Simulation summary

Ba2GaAsP (Pmmn), (100) surface, 4.3 Å film
functional: r2SCAN
work function: 3.0 eV

TiCdTeO$_{6}$(11-20) slab (P312), 5.2-Å-thick slab
functional: HSE06
calculated band gap: 3.7 eV

Mg$_{2}$Si(010) slab (Pnma), 8.3-Å-thick slab
functional: HSE06
remark: doubtful
calculated band gap: 0.3 eV
measured: bulk Mg2Si (cubic, Fm-3m): band gap 0.77 eV

Nb$_{3}$Sc$_{6}$LiNa$_{2}$N$_{12}$ (Fmm2)
functional: PBEsol
shear modulus (Hill average): 108.3 GPa
Young's modulus (Hill average): 264.9 GPa
highest zone-centre vibration of the computed cell: 752.9 cm⁻¹
energy of mixing from LiSc2NbN4 and NaSc2NbN4 in the Fmm2 structure: 0.195 meV/atom
Poisson's ratio (Hill average): 0.223
longitudinal speed of sound in a polycrystal: 7.947 km/s

GaBN$_{2}$ (P3m1)
functional: LAK
volume: 9 Å³/atom

Rb3As2 (C2/c)
functional: PBEsol
density of states within about 0.4 eV of the Fermi level: 0.821 states/eV per atom

Ta$_{2}$Si (I4/mcm), lithium at the silicon position (LiSi), site fraction 1/8
functional: r2SCAN
lattice constant a: 6.178 Å
lattice constant c: 5.020 Å
mean distance from the doped site to its 10 nearest neighbours: 2.591 Å
change in volume per atom: -0.248 %

CaSc2Pd2 (P4/mbm), (100) surface, 3.9 Å film
functional: r2SCAN
work function: 3.4 eV

GaBAs$_{2}$ (P3m1), neutral arsenic vacancy (VAs) (next to 1 B and 3 Ga), 36-atom host supercell
functional: PBEsol
calculated gap between filled and empty levels: 0.000 eV

IrCeGe$_{3}$(100) slab (I4mm), 4.4-Å-thick slab
functional: r2SCAN
remark: doubtful: it includes the strain energy of another functional's geometry
surface energy: 1.1 J/m2

HfPt2S3Se3 (Cm), sheet, 2 layers
functional: r2SCAN+D3(BJ)
hole mass (harmonic mean over directions): 0.246 m_e

ZrTa2 (P63/mmc), (10-10) surface, 4.8 Å film
functional: PBEsol
density of states within about 0.2 eV of the Fermi level: 1.351 states/eV per atom

Sn$_{3}$Rh$_{5}$ (Cmmm), antimony at the tin position (SbSn) (8-fold site), site fraction 1/12
functional: HSE06
density of states within about 0.4 eV of the Fermi level: 0.335 states/eV per atom

SrSnGeO5 (C2/c), neutral O interstitial, 32-atom cell, from the pure elements
functional: r2SCAN
remark: doubtful: it includes the strain energy of another functional's geometry
formation energy: 1.9 eV

HfGeO$_{4}$ (P2$_{1}$/c)
functional: HSE06@PBE
calculated band gap: 4.4 eV

HfBaAs$_{2}$O$_{8}$ (P-3), bismuth at the arsenic position (BiAs), site fraction 1/6
functional: DD-RSH-CAM
remark: doubtful
calculated widest gap near the Fermi level: 5.684 eV